Calculated properties

rhodium silicide (Pnma, No. 62), bound B–vacancy pair, with the vacancy on the Rh site,, B next to 3 Si and 2 Rh, including the vacancy's formation, B taken from B2H6 with release of H2, removed Rh referred to the pure element by PBEsol on rescaled r2SCAN geometries (remark: not checked against measurements) → solution energy (without zero-point energy) 3.79 eV, solution energy (with zero-point energy from r2SCAN) 3.45 eV
niobium mononitride (P6̄m2, No. 187), copper atom occupying a nitrogen lattice site (Cu_{N}), rich limits set by the pure elements or spontaneous vacancies, ignoring other compounds by RPBE on r2SCAN geometries (remark: not checked against measurements) → solution energy (Nb-rich, Cu from bulk Cu) 5.50 eV, solution energy (N-rich, Cu from bulk Cu) 7.41 eV
cobalt disilicide (Fm3̄m, No. 225), silver atom occupying a silicon lattice site (Ag_{Si}) by PBEsol on r2SCAN geometries (remark: not checked against measurements) → solution energy (against bulk Ag and bulk Si) 2.70 eV
TiAl3 (I4/mmm), N trapped at a vacancy of Ti, N next to 4 Al and 1 Ti, including the vacancy's formation, N taken from NH3 with release of H2, removed Ti referred to the pure element by PBEsol on rescaled r2SCAN geometries (remark: not checked against measurements) → solution energy (without zero-point energy) 2.73 eV, solution energy (with zero-point energy from r2SCAN) 2.30 eV